r2SCAN predicts that KF<sub>5</sub> in No. 2 has a distance to the next valence band of 0.00 eV.